Calculations on gaseous Mo(PF3)6 (10 Pa in 100 Pa of N2) with unimolecular rate theory on ωB97M-V//PBE0-D3(BJ) (remark: this method missed its lab check on main-group rates) yield a lg(k_upper / s⁻¹) at 100 °C, one-step unimolecular decomposition, sum over channels of -4.4, a lg(k_upper / s⁻¹) at 200 °C, one-step unimolecular decomposition, sum over channels of 0.9, a lg(k_upper / s⁻¹) at 300 °C, one-step unimolecular decomposition, sum over channels of 4.4, a lg(k_upper / s⁻¹) at 400 °C, one-step unimolecular decomposition, sum over channels of 6.5 and a lower-limit temperature for total one-step unimolecular decomposition at 0.01 s⁻¹ of 140 °C.